| Compound | Case | Method | Remark | Result |
|---|---|---|---|---|
| dried a-SiO2 with strained, exposed Si sites and 1.4 free OH/nm² | SiH4 adsorbed, cell footprint 1.45 nm² | transition-state theory on HSE06-D3(BJ)//r2SCAN+rVV10 | not checked against measurements; one patch of a glass that a learned potential made; the slab has a lower form | Arrhenius activation energy Ea,des for desorption of the intact molecule, T = 250 °C 0.29 eV; log10 k_des (k_des in s⁻¹) for desorption of the intact molecule at 150 °C 10.4; log10 k_des (k_des in s⁻¹) for desorption of the intact molecule at 250 °C 11.1; log10 k_des (k_des in s⁻¹) for desorption of the intact molecule at 350 °C 11.6; log10 k_des (k_des in s⁻¹) for desorption of the intact molecule at 450 °C 11.9 |
| bare a-InGaZnO4 surface | F atom (bonded to Ga of the surface; F-surface Ga 1.75 Å) of reacted NF3 (split into NO (with O from the slab, on O), F (on In and Zn) and 2 × F (on Ga)), adsorbate coverage of 0.86 per nm² | r2SCAN+rVV10 | one small patch, and a learned potential made the glass; other products may be lower | height along the surface normal, measured from the adsorbate-free slab's topmost heavy atom -1.1 angstrom |